DFT results

- GeInNaS₄ in #173: DFT (LDA) average electron effective mass 0.18 m₀
- Pb3Zn3SSe5 in P3m1: DFT-PBEsol (remark: doubtful: the gap is so narrow that the bands may be inverted) average electron effective mass 0.94 m₀
- Na₄SSe in #123, (001) plane strained biaxially by +2%: DFT (LDA) average electron effective mass 0.24 m₀
- C₂K₂Pt in #164: DFT (LDA) average electron effective mass 0.23 m₀
- B₂Te₅ in #87: DFT-PBEsol average electron effective mass 0.31 m₀
- Ga₂NbO₈Sb in #8, fixed Al₂NbSbO₈ cell: DFT-PBEsol average electron effective mass 0.47 m₀
- KMgSb in #129: r²SCAN+D4 average electron effective mass 0.29 m₀
- O₆Pb₂SbSc in #44: DFT (LDA) average electron effective mass 0.35 m₀
- K₆NbPSe₈ in #146: DFT (r2SCAN) (remark: doubtful) average electron effective mass 4.22 m₀
- LiOSSb in #160: DFT-PBEsol average electron effective mass 0.48 m₀
- O₆Pb₂SnTi in #25, under biaxial strain of +1.5% in the (001) plane, other dimensions fixed: DFT (LDA) average electron effective mass 0.63 m₀
- CaCdS₃Zn in #156: DFT (LDA) average electron effective mass 0.16 m₀
- BiLiO₆TiZr in #8: DFT (r2SCAN) average electron effective mass 2.22 m₀
- Mg₂SSe₆Sn, sheet: GLLB-SC average electron effective mass 0.62 m₀
- SnSiO4 in Cmmm, +2% biaxial strain in the (001) plane, other dimensions held: SCAN average electron effective mass 0.27 m₀
- B1 ClRb: DFT (r2SCAN) average electron effective mass 0.42 m₀; vs expt.: electron mass 1.03 m_e (polaron mass, cyclotron resonance)
- CdSe₄Y₂ in #156, at 0.5 gigapascals: DFT-PBE average electron effective mass 0.81 m₀
- AlO₃Sc in #167, at 10 gigapascals: AM05 (remark: doubtful: the differences between the cells may be largely numerical noise or rounding) average electron effective mass 2.03 m₀
- beta-NaFeO2-type InLiSe₂, (010) plane strained biaxially by -1%: WC average electron effective mass 0.21 m₀
- α-SnCN₂H₅I₃ in #38, under uniaxial strain of +3% in the [010] direction: DFT (LDA) average electron effective mass 0.09 m₀
- bismutocolumbite (BiNbO₄): DFT-PBEsol average electron effective mass 0.97 m₀
- S₅Se₃Sn₄ in #8, under biaxial strain of -3% in the (001) plane, other dimensions fixed: DFT-PBEsol average electron effective mass 0.34 m₀
- CSi in #156, at 1.5 gigapascals: PBE+D3 average electron effective mass 0.36 m₀; vs expt.: CSi (alpha, wurtzite, P63mc) at ambient pressure: electron mass 0.6 m_e (300 K)
- cubic Br₆K₂Pt: DFT-PBE average electron effective mass 0.51 m₀
- La5ScO9 in R3: DFT-PBE average electron effective mass 1.21 m₀
- SiGe5N8 in Cc, -1.6% biaxial strain in the (001) plane: DFT (r2SCAN) average electron effective mass 0.31 m₀
- AlB7N8 in Fmm2: r²SCAN+D3(BJ) (remark: doubtful) average electron effective mass 0.96 m₀
- Ge₅STe₄ in #8, (001) plane strained biaxially by +1.2%: DFT (LDA) average electron effective mass 0.23 m₀
- BiLiO₆Ti₂ in #146: DFT-PBEsol average electron effective mass 1.66 m₀
- HfO₁₄Sc₄Si₂Zr in #8: DFT-PBEsol average electron effective mass 2.18 m₀
- AlGa₃O₆ in #8: DFT-PBE average electron effective mass 0.26 m₀
- BN₄Sc₃ in #6, at 3 gigapascals: DFT-PBEsol average electron effective mass 0.86 m₀